Task: estimate the r2SCAN+rVV10 result for the (301) surface of Hf3Si2 (P4/mbm).
Answer: surface energy 2.57 J/m2

Task: estimate the r2SCAN result for the (110) facet of Cu1 K1 O1 (I4/mmm, #139).
Answer: surface energy 0.28 J/m2

Task: estimate the r2SCAN result for the (111) facet of Ge5 Rh3 Sc2 (Cmc21, #36).
Answer: surface energy 1.30 J/m2

Task: estimate the r2SCAN+rVV10 result for the (010) facet of Cd1 Cu2 Ge1 S1 Te3 (Cm, #8).
Answer: surface energy 0.61 J/m2

Task: estimate the r2SCAN result for the (321) surface of A15 Mo3Al (Pm-3n).
Answer: surface energy 3.20 J/m2

Task: estimate the r2SCAN result for the (31-1) facet of Cu1 Pr2 Rh2 (C2/c, #15).
Answer: surface energy 1.19 J/m2

Task: estimate the r2SCAN+rVV10 result for the (10-1) surface of YSc3O6 (P21/m).
Answer: surface energy 1.73 J/m2

Q: What does r2SCAN give for the (10-2) facet of La1 O9 Ta3 (P21/m, #11)?
A: The surface energy is 0.63 J/m2.

Q: What does r2SCAN+U give for the (100) facet of Cu2 O2 Sr1 (I41/amd, #141)?
A: The surface energy is 0.72 J/m2.

Q: What does r2SCAN+rVV10 give for the (102) surface of LiCaBi (Pnma)?
A: The surface energy is 0.78 J/m2.

Q: What does r2SCAN give for the (001) facet of I1 La1 Se1 (Pmmn, #59)?
A: The surface energy is 0.02 J/m2.

Task: estimate the r2SCAN+rVV10 result for the (103) surface of MgAl2SiN4 (I-42m).
Answer: surface energy 3.10 J/m2

Task: estimate the r2SCAN result for the (10-11) facet of barium manganese arsenide (P-3m1, #164).
Answer: surface energy 0.48 J/m2

Q: What does r2SCAN give for the (110) facet of Cu2 Hg1 O4 (I41/a, #88)?
A: The surface energy is 1.12 J/m2.

Q: What does r2SCAN give for the (011) facet of B2 Ni1 W2 (Immm, #71) (without spin polarization)?
A: The surface energy is 3.64 J/m2.

Task: estimate the r2SCAN result for the (110) facet of Ag2 Ge1 S3 (Cc, #9) (remark: may be polar).
Answer: surface energy 0.36 J/m2

Task: estimate the r2SCAN+U result for the (100) facet of O4 Ti1 V2 (Fd-3m, #227).
Answer: surface energy 1.78 J/m2

Q: What does r2SCAN give for the (100) facet of AuCu3-type YTl3?
A: The surface energy is 0.68 J/m2.

Q: What does r2SCAN give for the (112) facet of In5 Ir1 Mg1 (P4/mmm, #123)?
A: The surface energy is 0.54 J/m2.

Q: What does r2SCAN give for the (151) facet of C49-titanium disilicide?
A: The surface energy is 1.75 J/m2.

Q: What does r2SCAN give for the (100) facet of C1 Dy3 Sn1 (Pm-3m, #221)?
A: The surface energy is 1.09 J/m2.

Q: What does r2SCAN+rVV10 give for the (111) surface of PdTeBr2 (P-1)?
A: The surface energy is 0.26 J/m2.

Task: estimate the r2SCAN+rVV10 result for the (110) facet of potassium thioantimonate (I-43m, #217).
Answer: surface energy 0.35 J/m2

Task: estimate the r2SCAN result for the (121) facet of orthorhombic perovskite lanthanum vanadite.
Answer: surface energy 1.28 J/m2

Task: estimate the r2SCAN result for the (001) facet of Mg2 N8 Si5 (Cc, #9) (remark: may be polar).
Answer: surface energy 2.51 J/m2

Q: What does r2SCAN give for the (101) surface of PbGe3 (P-4m2)?
A: The surface energy is 0.57 J/m2.

Q: What does r2SCAN give for the (010) surface of ZnMoO4 (P2/c)?
A: The surface energy is 0.40 J/m2.

Q: What does r2SCAN give for the (301) surface of Ru2O5 (C2/c)?
A: The surface energy is 1.14 J/m2.

Task: estimate the r2SCAN result for the (11-20) surface of Ta2CuGa3 (P63/mmc).
Answer: surface energy 1.72 J/m2

Q: What does r2SCAN+U give for the (210) surface of Mg6NiO8 (Fm-3m) (no spin) (remark: may be polar)?
A: The surface energy is 1.92 J/m2.

Q: What does r2SCAN give for the (111) surface of Os3Sn7 (Im-3m)?
A: The surface energy is 1.07 J/m2.

Task: estimate the r2SCAN result for the (021) facet of barium vanadium sulfide (Cmc21, #36) (remark: may be polar).
Answer: surface energy 0.40 J/m2